Computed values

| formula | space group | system | theory | remark | result |
|---|---|---|---|---|---|
| monoclinic gallium oxide | - | Ir_Ga center, charge +1, spin 1/2, on the Ga site with 6 O at a mean 2.00 Å, about Cs symmetry, nucleus: O with 2 Ga at 1.86 to 1.98 Å and 1 Ir at 1.99 Å, 1.99 Å from the atom with the most spin, mean of 2 alike | HSE06 hybrid DFT | - | p contribution to the site's PAW-sphere spin magnetisation 0.029 electrons |
| bare GaAs(110) | - | reaction Al(CH3)3(g) → Al(CH3)2* + CH3* (dissociative adsorption; Al(CH3)2 goes to the Ga atom and CH3 to the As atom) at two top atoms that face each other across a trough (bare Ga and bare As), 1.35 nm² slab cell | transition-state theory on r2SCAN+rVV10 | this method missed its lab check on barriers | log10(k/s⁻¹) from the adsorbed state at 400 °C -3.6; log10(k/s⁻¹) from the adsorbed state at 550 °C -0.5; log10(k/s⁻¹) from the adsorbed state at 700 °C 1.7 |
| hafnium diboride (HfB2) | No. 191 | V_B–Cl complex | RPBE on rescaled r2SCAN geometries | not checked against measurements | log10 of the vacancy-to-host-atom ratio at which half of the chlorine is trapped at 100 °C -79.5; log10 of the vacancy-to-host-atom ratio at which half of the chlorine is trapped at 400 °C -44.4; log10 of the vacancy-to-host-atom ratio at which half of the chlorine is trapped at 800 °C -28.1 |
| adsorbate-free Y2O3(111) in the bixbyite structure | - | surface Y atom (bonded to 5 O, and to 2 O of the adsorbate; 1.1 Å below the adsorbate-free surface's top heavy atom) beside reacted acetylacetone (enol) (split into C5H7O2 (on Y) and H (on O)), adsorbed at an areal density of 0.52/nm² | r2SCAN ΔSCF on r2SCAN+rVV10 geometries | its lab check passed, but had no case like this; its calibration, in a metal, may not carry over; other products may be lower; less sure for a transition metal in a compound | Y 3d5/2 core ionization energy (relative to the vacuum level of the surface with no adsorbate, calibrated using one experimental peak) 161.10 eV |